DFT results

| crystal | system | theory | remark | thin-film resistivity at 295 K (5 nm thick) [μΩ cm] | thin-film resistivity at 295 K (10 nm thick) [μΩ cm] | thin-film resistivity at 295 K (20 nm thick) [μΩ cm] |
|---|---|---|---|---|---|---|
| δ′-Al3Li | monocrystalline with (110) top facet, current flow along [001], zero surface specularity | r2SCAN + a Boltzmann size-effect model | not checked against measurements; its bulk resistivity comes from a calculation that missed its lab check | 13.0 | 9.01 | 6.77 |